Calculated properties

## reaction Hf(CH3)2Cp2* → Hf(cyclo[CCHCHCHCH])(CH3)2(Cp)* + H* on Si-terminated HfSi(210) (axes b < c < a)
RPBE//rev-vdW-DF2 results
remark: this method puts whole depositions too far uphill; an adsorbate's ring lies on the surface, and has nearly left its metal
surface reaction energy ΔE, each adsorbate in its own cell: 0.71 eV

## the reaction Al(CH3)2(Cp)* → Al(CH3)(Cp)* + CH3* on Al-terminated D023-ZrAl3(110)
r2SCAN+rVV10//rev-vdW-DF2 results
remark: this method puts whole depositions too far uphill
surface reaction energy ΔE, each adsorbate in its own cell: 0.04 eV

## N(CH<sub>3</sub>)<sub>2</sub> ligand loss, Al(N(CH<sub>3</sub>)<sub>2</sub>)2(C5H4Et)(ads) → Al(N(CH<sub>3</sub>)<sub>2</sub>)(C5H4Et)(ads) + N(CH<sub>3</sub>)<sub>2</sub>(ads), on the Al-terminated Ni<sub>2</sub>Al<sub>3</sub>(10-11) surface
optB88-vdW//rev-vdW-DF2 results
remark: this method puts whole depositions too far uphill; an adsorbate's ring lies on the surface, and has nearly left its metal
surface reaction energy ΔE, each adsorbate in its own cell: -0.21 eV

## Ge(100)-(2×1), with one H on each dimer atom, etch step F2(g) → F (on a further Ge and a further Ge) + F (on the site's neighbour Ge), with the surface's Ge-Ge parted (the first reaction of F2 near the Ge-Ge back bond of (*Ge)2(*GeH)GeF), 1.28 nm² cell
HSE06-D3(BJ)//r2SCAN+rVV10 results
remark: not checked against measurements
reaction energy from separated reactants to product: -4.39 eV

## surface reaction CHCHCHCHCCH(ads) + O(ads) → CHCCHCHCCH(ads) + OH(ads) on W(110)
RPBE//rev-vdW-DF2 results
remark: not checked against measurements
surface reaction energy ΔE, each adsorbate in its own cell: 0.07 eV

## the reaction H2* → 2 H* on Si-terminated IrSi(011) (axes b < a < c) precovered with 7.6 Si per nm², 1.57 nm² cell
optB88-vdW//rev-vdW-DF2 results
remark: not checked against measurements
surface reaction energy ΔE, each adsorbate in its own cell: -0.97 eV

## the reaction cyclo[CCCH2CHCHCHCHCH2]* → cyclo[CCCH2CHCHCHCHCH]* + H* on Al/Cu-terminated θ-CuAl2(101)
optB88-vdW//rev-vdW-DF2 results
remark: not checked against measurements
surface reaction energy ΔE, each adsorbate in its own cell: -0.16 eV

## α-cristobalite SiO<sub>2</sub>(101) surface with 4.9 single silanol groups/nm², reaction O-H* + SiMe3(NHSiMe3) + MeNH2 → O-SiMe3* + SiMe3(NH2) + MeNH2 (first ligand exchange), in-plane supercell area of 1.63 nm²
HSE06-D3(BJ)//r2SCAN+rVV10 with a ωB97M-V cluster correction results
remark: not checked against measurements; the by-product is still bonded
energy of the adsorbed products relative to the separated reactants, prior to desorption: -0.88 eV
desorption energy of both products into the gas phase: 0.06 eV

## bond scission in adsorbed C<sub>2</sub>H<sub>4</sub> to give 2 CH<sub>2</sub>* on the Al/Ru-terminated surface of RuAl(110)
RPBE//rev-vdW-DF2 results
remark: not checked against measurements
surface reaction energy ΔE, each adsorbate in its own cell: 0.37 eV

## CH<sub>3</sub>CH<sub>2</sub>OH* dissociation to CH<sub>2</sub>CH<sub>2</sub>OH* + H* on O/Mo(110) with 10.7 O atoms/nm², in-plane cell area 1.12 nm²
RPBE//rev-vdW-DF2 results
remark: not checked against measurements; the layer rearranges into a lower form than its reference; the layer has a lower arrangement that the search missed
surface reaction energy ΔE, each adsorbate in its own cell: 0.53 eV

## otherwise uncovered (110) surface of InSb, reaction C2H5* → H* + C2H4(g) (β-hydride elimination; the group's β H atom goes to a surface Sb atom that is three or more bonds from its site) at two bonded surface atoms (In-C2H5 and bare Sb), A = 1.80 nm² per surface cell
RPBE//r2SCAN+rVV10 results
remark: not checked against measurements; the initial surface has a lower form
ΔE<sub>rxn</sub> (separated products): 1.15 eV
reaction energy to the separated products at the best site found: 0.87 eV
ΔE<sub>r</sub> to the adsorbed product state, prior to desorption: 1.51 eV

## reaction SiH<sub>3</sub>Cl* → SiH<sub>2</sub>Cl* + H* on Si-terminated CoSi<sub>2</sub>(111) precovered with 1.3 iPr-amd per nm², 1.49 nm² cell, iPr-amd: N,N'-diisopropylacetamidinate
r2SCAN+rVV10//rev-vdW-DF2 results
remark: not checked against measurements
surface reaction energy ΔE, each adsorbate in its own cell: -1.35 eV